Formula; Symmetry; System; Method; Remark; Result
reaction chd* → cyclo[CH2CHCHCHCHCH]* + H* on Ru(0001) precovered with 1.9 (MeCp) per nm²; -; 1.59 nm² cell, chd: 1,3-cyclohexadiene; optB88-vdW//rev-vdW-DF2; "the same calculation in rev-vdW-DF2 missed its lab check on clean surfaces' barriers; the clean surface's cell may differ in width"; ΔE_TS relative to the clean surface (gas-phase reference for both) 0.51 eV
antipolar o-Hf0.5Zr0.5O2 (Pbca); -; on a (011) polar-phase template at -1% epitaxial strain, in its own energetically favored orientation, one Hf16Zr16O64 quasirandom configuration; PBEsol; not checked against measurements; ΔE relative to the polar Pca2_1 film -16.0 meV per formula unit
AlCl3 adsorbed on Al/Ni-terminated NiAl(110) precovered with 2.4 dmap per nm²; -; 1.64 nm² cell, dmap: 1-dimethylamino-2-propoxide; RPBE//rev-vdW-DF2; "the same calculation in rev-vdW-DF2 missed its lab check on clean surfaces; the layer has a lower arrangement that the search missed; the clean surface's cell may differ in width"; ΔΔE_ads vs. clean surface (positive = weaker binding) -0.40 eV
amorphous HfO2 with 6.7 F per nm²; -; "surface Hf atom (bonded to 3 O and 3 F, and to O of the adsorbate; 2.6 Å below the adsorbate-free surface's top heavy atom) beside intact adsorbed HCOOH, coverage 0.84 per nm²"; HSE06 ΔSCF on r2SCAN+rVV10 geometries; "its lab check passed, but had no case like this; one small patch, and a learned potential made the glass; the surface is metastable, as it has a lower form; at best metastable, as a reacted form is lower; a bond of the surface opens; less sure for a transition metal in a compound"; Hf 4f7/2 BE shift from the substrate signal 0.68 eV
amorphous-phase In2O3; -; "In atom (bonded to 5 O; 3.20 Å from the defect) at an O vacancy (charge +2; the missing O was bonded to 3 In; nearest metals In at 2.2 Å, In at 2.3 Å, In at 2.4 Å, In at 3.1 Å and In at 3.2 Å)"; r²SCAN; "not checked against measurements; a learned potential made the glass; without the cell's charged background, about 0.2 eV higher per unit of positive charge; with the core hole its sign may differ"; "initial-state In 1s core-level binding energy shift relative to the In average in the defect-free film 0.41 eV; initial-state In 1s core-level shift (CLS) from the same atom's binding energy in the pristine structure 0.08 eV"
AlN (space group P63mc) doped with 1.3×10²¹ cm⁻³ Sb (2.78% of the N sublattice); -; regularly spaced neutral dopants, constrained to the pristine r2SCAN cell; r²SCAN; not checked against measurements; "⟨Δa/a⟩ expected on full cell relaxation 1.116 %; strain along the c axis if the cell were allowed to relax 1.032 %; relative change in lattice parameter perpendicular to c at zero stress 1.158 %; relative change in lattice parameter per unit dopant concentration 8.36 Å^3; calculated E_g(strained) − E_g(unstrained) for the dopant-induced lattice strain alone -0.313 eV"
H:Si(100)-2×1 with both atoms of every dimer singly terminated; -; reaction Si-H* + In(acac)3 → Si-In(acac)2* + Hacac (ligand exchange on a hydrogen-ended surface), computational cell spanning 1.18 nm^2; HSE06-D3(BJ)//r2SCAN+rVV10 with a ωB97M-V cluster correction; not checked against measurements; "adsorption energy prior to reaction (negative values indicate binding) -0.92 eV; reaction energy with reactants and products at infinite separation -0.29 eV; reaction energy ΔE_r before product desorption, referenced to the separated reactants -0.72 eV; desorption energy E_des of the gaseous product 0.43 eV"
bare α-Al2O3(0001) slab; -; ordered monolayer of the thiol C18H38S (R-SH → RS* + H*, R = octadecyl, H* on a surface anion), 2.56 molecules/nm², 1 per cell; rev-vdW-DF2; "this kind of calculation missed its lab check; such tilts were far too large"; angle between the chain axis and the surface normal 63 degrees
CH2CHCHCH2* dissociation to CH2CHCHCH* + H* at the (100) surface of rhodium; -; -; RPBE//rev-vdW-DF2; not checked against measurements; reaction energy relative to isolated adsorbed species, without coadsorbate interactions 0.16 eV
the gas-phase ligand exchange Co(acac)2 + AlH(CH3)2 → CoH(acac) + Al(acac)(CH3)2; -; acac: acetylacetonate; ωB97M-V//ωB97X-D3(BJ); not checked against measurements; relative enthalpy of the transition state at 298 K, quartet path, step 2/2, versus separated reactants -101.6 kJ mol⁻¹
Ti-substituted α-Ga2O3 (R-3c) ([Ti] = 2.6×10²¹ cm⁻³, 6.25% of Ga sites); -; neutral dopants repeated periodically, r2SCAN lattice constants of the undoped host, site symmetry 1, SOC neglected; LAK on r2SCAN geometries; "not checked against measurements; another form is close in energy, and other methods may prefer it; one dopant per cell can't show mixed charge states"; host-band free-carrier density normalised to the dopant density 0.00
Pt at the Mo(110)/TiN(111) coincidence interface with Ti-terminated TiN; -; areal solute density 1/0.98 nm⁻², commensurate 14:13 surface cells, θ = 0.8°, ε(TiN) = 0.2%, -2.7%; RPBE; "not checked against measurements; an idealized interface, with no sites tried inside the TiN"; segregation energy at the most stable site, relative to a substitutional site in bulk Mo (negative = favorable segregation) -0.95 eV
diamond-cubic Ge; Fd-3m; B on Ge's site, charge -1; r2SCAN + T-matrix; not checked against measurements; lowest frequency of resonant phonon scattering, identified from phase shifts, sharp or broad 3.8 THz
vitreous GeS2; -; reaction Ge-S + HCl → Ge-Cl + H-S of one molecule with one Ge-S bond, in the product state after cleavage of one typical Ge–S bond (length 2.21 Å, Ge–S–Ge angle 98°, Ge center bound to 4 S, departing S to 2 Ge); r2SCAN+rVV10; "a learned potential made the glass; other bonds change too"; "net charge on the attacked Ge by Bader partitioning 1.45 e; QTAIM charge of the leaving S atom -0.39 e; Bader charge of the molecule-derived Cl -0.52 e; transferred-H Bader charge 0.06 e"
Hf/C co-doped AlN (2.08% Hf on metal sites, 2.08% C on anion sites) constrained to the flat-layered hexagonal geometry; -; zero pressure, one Al47HfCN47 SQS; r2SCAN+rVV10; -; "cell volume normalized per cation site 19.63 Å^3; c/a lattice parameter ratio 1.261"
gallium arsenide; No. 216; interstitial Zn at the perfect screw dislocation, Burgers vector 1/2⟨110⟩, line along ⟨110⟩, core structure: glide set, reconstructed with a double period, one defect per 16.0 Å of line; r²SCAN; this method missed its lab check in Si; "binding energy to the dislocation (positive = attractive) for a mid-gap Fermi level, charge state 0 at the core and +2 in the bulk 2.21 eV; binding energy to the dislocation in charge state 0 (positive = attractive) 2.35 eV"